First-principles data

According to r2SCAN, monoclinic scandium indium sulfide Sc6InS3 [#11] has an elastic constant (C11) of 122 GPa, an elastic constant (C12) of 39.1 GPa, an elastic constant (C13) of 74.4 GPa, an elastic constant (C22) of 138 GPa, an elastic constant (C23) of 49.0 GPa and an elastic constant (C33) of 103 GPa.

At the r2SCAN level, tetragonal intermetallic La3Mg5Ag2 [#127] shows an elastic constant (C11) of 66.7 GPa, an elastic constant (C12) of 25.4 GPa, an elastic constant (C13) of 39.6 GPa, an elastic constant (C33) of 61.0 GPa, an elastic constant (C44) of 33.7 GPa and an elastic constant (C66) of 18.0 GPa.

At the r2SCAN level, tetragonal barium palladium fluoride BaPd2F6 [#139] shows an elastic constant (C11) of 142 GPa, an elastic constant (C12) of 45.3 GPa, an elastic constant (C13) of 41.8 GPa, an elastic constant (C33) of 140 GPa, an elastic constant (C44) of 14.0 GPa and an elastic constant (C66) of 12.5 GPa.

According to r2SCAN, hexagonal intermetallic Ba4SrGa5Sn [#187] has an elastic constant (C11) of 65.8 GPa, an elastic constant (C12) of 14.1 GPa, an elastic constant (C13) of 19.6 GPa, an elastic constant (C33) of 69.1 GPa and an elastic constant (C44) of 24.0 GPa.

At the r2SCAN level, MgPd12Bi3 [P4/mmm] shows an elastic constant (C11) of 195 GPa, an elastic constant (C12) of 116 GPa, an elastic constant (C13) of 120 GPa, an elastic constant (C33) of 181 GPa, an elastic constant (C44) of 57.1 GPa and an elastic constant (C66) of 50.2 GPa.

At the r2SCAN+U level, SrFeTeO6 [C2] shows an elastic constant (C46) of -19.4 GPa.

According to r2SCAN, tetragonal iridium indium boride Ir2InB2 [#139] has an elastic constant (C11) of 326 GPa, an elastic constant (C12) of 110 GPa, an elastic constant (C13) of 151 GPa, an elastic constant (C33) of 310 GPa, an elastic constant (C44) of 58.6 GPa and an elastic constant (C66) of 67.8 GPa.

According to r2SCAN, orthorhombic intermetallic SrFePdAl5 [#44] has an elastic constant (C11) of 129 GPa, an elastic constant (C12) of 51.8 GPa, an elastic constant (C13) of 31.0 GPa, an elastic constant (C22) of 150 GPa, an elastic constant (C23) of 48.4 GPa and an elastic constant (C33) of 129 GPa.

According to r2SCAN, TiO2(B) has an elastic constant (C11) of 305 GPa, an elastic constant (C12) of 155 GPa, an elastic constant (C13) of 138 GPa, an elastic constant (C22) of 341 GPa, an elastic constant (C23) of 120 GPa and an elastic constant (C33) of 324 GPa.

At the r2SCAN level, monoclinic Mg2B2O5 shows an elastic constant (C11) of 240 GPa, an elastic constant (C12) of 72.0 GPa, an elastic constant (C13) of 105 GPa, an elastic constant (C22) of 181 GPa, an elastic constant (C23) of 63.5 GPa and an elastic constant (C33) of 310 GPa.

According to r2SCAN, La2Co2Sn [C2/c] has an elastic constant (C11) of 88.9 GPa, an elastic constant (C12) of 38.7 GPa, an elastic constant (C13) of 36.3 GPa, an elastic constant (C22) of 93.1 GPa, an elastic constant (C23) of 45.7 GPa and an elastic constant (C33) of 110 GPa.

According to r2SCAN, orthorhombic intermetallic Ta3W2Cr [#65] has an elastic constant (C44) of 61.3 GPa, an elastic constant (C55) of 74.7 GPa and an elastic constant (C66) of 96.7 GPa.

At the r2SCAN level, monoclinic intermetallic Mg2Pd2Zn3 [#12] shows an elastic constant (C46) of -12.5 GPa.

At the r2SCAN+rVV10 level, ZrHSeCl [R3m] shows an elastic constant (C11) of 165 GPa, an elastic constant (C12) of 45.3 GPa, an elastic constant (C13) of 8.4 GPa, an elastic constant (C33) of 39.0 GPa, an elastic constant (C44) of 9.3 GPa and an elastic constant (C14) of 1.6 GPa.

At the r2SCAN level, monoclinic yttrium bismuth indium oxide YBi2InO6 [#14] shows an elastic constant (C46) of -3.8 GPa.

According to r2SCAN+rVV10, CsPbBrCl2 [P4/mbm] has an elastic constant (C11) of 33.8 GPa, an elastic constant (C12) of 19.7 GPa, an elastic constant (C13) of 13.5 GPa, an elastic constant (C33) of 62.2 GPa, an elastic constant (C44) of 6.1 GPa and an elastic constant (C66) of 14.2 GPa.